First-principles data

Nb7 Ta4 [P-1] (-0.5% isotropic strain within the (001) plane) was studied in r2SCAN meta-GGA, where its lattice constant a equals 2.854 Å, its lattice constant b equals 7.154 Å, its unit-cell edge length c equals 9.837 Å, its mass density equals 11.54 g cm⁻³, its average nearest-neighbor distance equals 2.833 Å and its minimum distance from Nb to its nearest neighbors equals 2.816 Å.
Within HSE06+D3, Ga2 In4 S1 Se5 [P3m1] (8 GPa) is found to have a lattice constant a of 3.741 Å, a unit-cell edge length c of 22.93 Å, a mass density of 6.128 g cm⁻³, an average nearest-neighbor distance of 2.495 Å, a minimum distance from In to its nearest neighbors of 2.461 Å and a longest In bond length in the first coordination shell of 2.684 Å.